[GGA-PBEsol] Sn4SeTe3 in P2/c, neutral Te monovacancy (site 3 of 3), relative to the pure elements, supercell of 32 atoms (remark: doubtful): formation energy = 1.8 eV
[SevenNet-l3i5 (machine-learned potential)] Nb2Cr3Al in R-3m, neutral Nb-on-Al antisite, relative to the pure elements, supercell of 24 atoms: formation energy = 1.3 eV
[GGA-PBEsol] Ba2La2NiTe2O12 in R-3, neutral Ni interstitial, relative to the pure elements, supercell of 38 atoms: formation energy = 3.1 eV
[LDA] Hg2Zn5Te7 in R3m, neutral Hg monovacancy (site 1 of 2), relative to the pure elements, supercell of 42 atoms (remark: doubtful: it includes the strain energy of another functional's geometry): formation energy = 1.6 eV
[HSE] Fe3PtPd3Ni5 in Pm, neutral Pt-on-Fe antisite (next to 6 Ni, 4 Pd and 2 Pt), relative to the pure elements, supercell of 24 atoms (remark: doubtful: it includes the strain energy of another functional's geometry): formation energy = 0.9 eV
[optB88-vdW] In7P2As2Sb3 in I-4m2, neutral Sb monovacancy (site 2 of 2), relative to the pure elements, supercell of 28 atoms (remark: doubtful: it includes the strain energy of another functional's geometry): formation energy = 1.6 eV
[r2SCAN+SOC] Cd2ZnTe3 in P1, neutral Cu in an interstitial position, relative to the pure elements, supercell of 36 atoms (remark: doubtful: it includes the strain energy of another functional's geometry): formation energy = 2.3 eV
[LDA] W2Mo2S5Te3 in P3m1, neutral Te monovacancy (site 1 of 3), relative to the pure elements, supercell of 48 atoms (remark: doubtful: it includes the strain energy of another functional's geometry): formation energy = 2.2 eV
[BEEF-vdW] Pd3AuP8 in R-3, neutral O in an interstitial position, relative to the pure elements, supercell of 24 atoms (remark: doubtful: it includes the strain energy of another functional's geometry): formation energy = -0.1 eV
[GGA-PBEsol] MgMn6P4 in P-6m2, neutral P vacancy (9-fold site), 33-atom cell, from the pure elements: formation energy = 4.2 eV
[GGA-PBEsol] chalcopyrite copper gallium diselenide, neutral Ga interstitial, relative to the pure elements, supercell of 32 atoms: formation energy = 2.3 eV
[HSE] CaPbTi2O6 in Amm2, neutral O monovacancy (site 3 of 4), relative to the pure elements, supercell of 30 atoms: formation energy = 5.3 eV
[LDA] GeC (germanium carbide) in P2/m, neutral Ge monovacancy (site 2 of 2), Ge-rich environment, 32 atoms per supercell (remark: doubtful: it includes the strain energy of another functional's geometry): formation energy = 3.2 eV
[MACE-MPA-0 (machine-learned potential)] La4Sb3O4 in C2, neutral La vacancy (site 2 of 3), 33-atom cell, from the pure elements: formation energy = 5.5 eV
[r2SCAN+rVV10] K3NiO2 in P41212, neutral H interstitial, 24-atom cell, from the pure elements (remark: doubtful: it includes the strain energy of another functional's geometry): formation energy = 0.2 eV
[SevenNet-0 (machine-learned potential)] Ba3Ti2InO9 in P-3m1, neutral Ba interstitial, relative to the pure elements, supercell of 30 atoms: formation energy = 2.3 eV
[r²SCAN] Sn4PtSe10 in P-3m1, neutral Pt-on-Sn antisite (site 1 of 2), relative to the pure elements, supercell of 45 atoms (remark: doubtful: it includes the strain energy of another functional's geometry): formation energy = -0.5 eV
[GGA-PBEsol] Ca6NbO8 in I4/mmm, neutral Nb interstitial, relative to the pure elements, supercell of 30 atoms: formation energy = 3.7 eV
[HSE] W2TiSi2C5 in P3m1, neutral Si monovacancy (site 1 of 2), relative to the pure elements, supercell of 40 atoms (remark: doubtful: it includes the strain energy of another functional's geometry): formation energy = 4.7 eV
[GGA-PBEsol] Cd3Hg2Se5 in Cm, neutral Se interstitial, relative to the pure elements, supercell of 30 atoms: formation energy = 1.4 eV
[HSE] GaAl7P8 in P-42m, neutral Al vacancy (site 2 of 4), 64-atom cell, from the pure elements: formation energy = 5.7 eV
[GGA-PBEsol] Sr4AuN2I in R-3m, neutral Au-on-I antisite, relative to the pure elements, supercell of 32 atoms: formation energy = 2.6 eV
[optB88-vdW] In2Ga2PSb3 in P3m1, neutral P-on-In antisite (next to 4 Sb), relative to the pure elements, supercell of 32 atoms (remark: doubtful: it includes the strain energy of another functional's geometry): formation energy = 1.2 eV
[LAK] MgZnGa2Al2O8 in Imm2, neutral O vacancy (next to 1 Al, 2 Ga and 1 Mg), 28-atom cell, from the pure elements (remark: doubtful: it includes the strain energy of another functional's geometry): formation energy = 6.3 eV
[r2SCAN+D4] BeO in P63/m, neutral O interstitial, 36-atom cell, Be-rich (remark: doubtful: it includes the strain energy of another functional's geometry): formation energy = 8.2 eV
[rVV10] Ge2BiInTe5 in P3m1, neutral Ge-on-In antisite, relative to the pure elements, supercell of 36 atoms: formation energy = 0.2 eV
[GGA-PBEsol] Sc3HfSn2C2 in P3m1, neutral C monovacancy (next to 3 Hf and 3 Sc), relative to the pure elements, supercell of 32 atoms: formation energy = 2.8 eV
[PET-OMat-S (machine-learned potential)] Cu8In3Sn in P3m1, neutral In monovacancy (next to 12 Cu and 4 In), relative to the pure elements, supercell of 36 atoms: formation energy = 0.2 eV
[SevenNet-l3i5 (machine-learned potential)] Mg3ZnGa4 in P-1, neutral Zn monovacancy, relative to the pure elements, supercell of 32 atoms: formation energy = 0.3 eV
[HSE] MgLa2Cu3Zn4 in P-4m2, neutral Cu-on-Zn antisite (site 3 of 3), 30-atom cell, from the pure elements (remark: doubtful: it includes the strain energy of another functional's geometry): formation energy = 0.1 eV
[GGA-PBEsol] Nb8Pd in I4/mmm, neutral H in an interstitial position, Pd-rich environment, 27 atoms per supercell: formation energy = -0.4 eV
[PET-OMat-S (machine-learned potential)] Pt3Cu5 in R-3m, neutral Pt-on-Cu antisite (site 1 of 3), Cu-rich environment, 32 atoms per supercell: formation energy = 0.3 eV